DFT results

Compound	Symmetry	System	Theory	Result	experiment
GeN2OSi (100) surface	#4	19.2 Å film	HSE03	electron affinity 3.4 eV	-
Ga2InN8Sc4Y	#21	-	DFT-PBEsol	electron effective mass 0.24 mₑ	-
LaYO3	P21/m	(010) surface, 7.5 Å film	DFT-PBEsol	IP 4.3 eV	-
CaZn5	#191	-	MACE-MPA-0 (machine-learned potential)	enthalpy of formation -0.2 eV per atom	formation enthalpy -33 kcal/mol, or -0.239 eV/atom (hexagonal, 298 K)